{"compound": "Au2BiNi6SbSn4", "space_group": "P1", "method": "HISS", "density of electronic states g(E) within roughly 0.4 eV on either side of the Fermi level [states/eV per atom]": 0.308, "Ni3AuSn2Sb–Ni3AuSn2Bi mixing energy (Cm endmembers as reference) [meV per atom]": 0.449}
{"compound": "Al4GaRhSc", "space_group": "P4/mmm", "system": "neutral vacancy on the Al sublattice (V_{Al}), 28-atom cell", "method": "r²SCAN+SOC", "density of electronic states g(E) within roughly 0.4 eV on either side of the Fermi level [states/eV per atom]": 0.334}